DFT results

The etch step (*O)2SiF2 + HF(g) + H2O(g) → (*O)SiF3 + *OH + H2O(g) (HF breaking the Si-O back bond, with H2O as the proton's relay; once the site has reacted with 1 HF) on α-cristobalite SiO₂(101) at a surface fluorine density of 4.9 nm⁻² (periodic surface cell, 1.63 nm² in area) was studied in rev-vdW-DF2//r²SCAN+rVV10 (remark: not checked against measurements; a better way to the gas may need less), where its desorption energy of the gaseous product equals 0.45 eV.